Calculated properties

Formula, Space group, Case, Theory, Remark, ⁶⁹Ga principal hyperfine coupling constant (smallest in magnitude) [MHz], Intermediate-magnitude principal value of the ⁶⁹Ga hyperfine tensor [MHz], Largest-magnitude principal value of the ⁶⁹Ga hyperfine tensor [MHz]
wurtzite GaN, P63mc, "Si substitutional on N, charge 0, spin 1/2, about C1 symmetry, nucleus: Ga with 4 N at 1.93 to 1.95 Å, 4.94 Å from the atom with the most spin", DFT-HSE06, the isotropic part lacks core polarization, 19.3, 19.7, 27.9